r2SCAN+rVV10 gives the ligand transfer F* + AlCl(CH3)2 → Cl* + AlF(CH3)2, which hands Cl to a top La atom (originally bonded to 9 F; already with 2 Cl in place of as many F) on (0001) LaF3 surface (surface area of 1.33 nm² per cell) (remark: not checked against measurements) an adsorption energy of the reactant in the initial state, negative when bound of -1.89 eV, an energy change of reaction, separated reactants to products after desorption of -0.33 eV, an energy change from the separated reactants to the products as adsorbed, desorption not included of -2.34 eV and an E_des of the gaseous product of 2.00 eV.
optB88-vdW//rev-vdW-DF2 predicts that SiH2I adsorbed on a MnP-type RhSi(011) slab (axes b < a < c), Si-terminated and precovered with 8.2 I per nm² (in-plane cell area 1.58 nm²) (remark: the same calculation in rev-vdW-DF2 missed its lab check on clean surfaces; the layer rearranges into a higher form than its reference, and a lower one may exist; an adsorbed state may be short-lived) has a ΔEf (vs. SiH4(g), HI(g), H2(g)) of -0.06 eV and a shift in adsorption energy vs. the clean surface (positive if weaker) of 2.17 eV.
DD-PBE0 on HSE06 geometries predicts that a silicon–nitrogen defect pair (Si_C–N_C) in 4H-silicon carbide (4H polytype, charge 0, spin 1/2, on the hexagonal site of C and the quasi-cubic site of C, about Cs symmetry, nucleus: Si with 4 C at 1.88 Å, 4.92 Å from the atom with the most spin) (remark: this charge is never the stable one) has an atomic spin population (Voronoi partitioning) of 0.006 electrons.
HSE06 on r2SCAN geometries predicts that an O atom (bonded to 1 In and 3 Zn; 3.04 Å from the defect) at an O vacancy (charge +2; the missing O was bonded to 2 In and 1 Zn; nearest metals Zn at 2.3 Å, In at 2.5 Å, In at 2.9 Å, Zn at 3.2 Å and In at 3.2 Å) in amorphous InZnO_x (In/Zn = 5/1) (remark: such values missed their lab check; a learned potential made the glass) has a ¹⁷O quadrupole coupling constant (C_Q) of -3.32 MHz.
rev-vdW-DF2 predicts that CH3C(C)NH* on Pt(111) (remark: this method missed its lab check) has a ΔEf (vs. CH4(g), NH3(g), H2(g)) of 2.92 eV.
r2SCAN meta-GGA predicts that an O atom (bonded to 3 Ga; 3.76 Å from the defect) at interstitial H (charge +1; as a hydroxyl; nearest metals Ga at 2.4 Å, Ga at 2.4 Å, Zn at 2.6 Å, Zn at 2.7 Å and In at 2.8 Å) in a-In–Ga–Zn–O with cation ratio In:Ga:Zn = 1:2:1 (remark: such values missed their lab check; a learned potential made the glass) has a ¹⁷O quadrupole coupling constant (C_Q) of 6.30 MHz and a quadrupolar asymmetry parameter ηQ of 0.26.
r2SCAN+rVV10 predicts that the removal of one surface atom as RuF5(g) on Ru(10-10) surface carrying 6.5 adsorbed fluorine atoms per nm², with no termination before adsorption (surface area of 0.92 nm² per cell) (remark: not checked against measurements; an upper bound; its electronic state is in doubt; r2SCAN+rVV10's magnetism here may be an artefact) has a removal energy at the easiest site found, with any ligands taken from the surface of 8.45 eV.
r2SCAN meta-GGA gives a vacancy–aluminum defect pair (V_Zn–Al_Zn) in sphalerite (zinc sulphide) (charge -1, Cs symmetry, local vibrational mode: the highest of 5 found about its light atoms, mainly a stretch of S-Al) (remark: the defect has a further local mode, which wasn't calculated) a vibrational frequency in the harmonic approximation of 476 1/cm, a harmonic wavenumber for a supercell of 64 lattice sites with single-k-point sampling of 478 1/cm and a vibrational frequency in the harmonic approximation with one sulfur-32 atom 2.21 Å from the defect's aluminum replaced by sulfur-34 of 472 1/cm.
r2SCAN on HSE06 geometries gives a hydrogen–magnesium defect pair (H_i–Mg_Zr) in monoclinic zirconium dioxide (charge 0, spin 1/2, about C1 symmetry, nucleus: O with 1 Mg at 2.12 Å and 3 Zr at 2.15 to 2.26 Å, 2.61 Å from the atom with the most spin) (remark: this charge is never the stable one; the sign means little, as η is near 1) a quadrupolar coupling constant χ of oxygen-17 of -0.93 MHz.
r2SCAN meta-GGA gives a chlorine substitutional on nitrogen (Cl_N) in 2H-aluminum nitride (total spin moment of 0 μB in the 0 charge state and 1 μB in the -1 charge state) a ΔQ (0/-1) of 1.43 amu^½ Å and a ΔR_max between charge states 0 and -1 of 0.14 Å.
r2SCAN meta-GGA predicts that wurtzite Al0.75Sc0.25N with As on 4.17% of the anion sites (stress-free, one quasi-random Al36Sc12N46As2 cell, uniform polarization reversal through the layered hexagonal structure) (remark: not checked against measurements) has a ferroelectric switching barrier of 215.6 meV per formula unit, an E_reversed − E_initial (dopants fixed in place) of 41.5 meV per formula unit and a spontaneous polarisation along c, taken as half the switched charge of 111.8 μC/cm2.
r2SCAN+rVV10 predicts that the band of the antisymmetric C-H stretch of CH3 bonded to Si (6 modes per cell) at the reacting site before the step O-SiMe3* + SiH2(NEt2)2 → O-SiH2(NEt2)* + SiMe3(NEt2) (earlier: SiMe3(NMe2) binds at O-H and loses NMe2 as HNMe2) on α-cristobalite SiO2(101) slab bearing 4.9 single silanols (≡Si-OH) per square nanometer of surface (in-plane cell area of 1.6 nm²) has an average bond length for the stretching mode of 1.095 Å and a Cartesian spring constant between the bonded atoms along the internuclear axis of 30.0 eV/Å².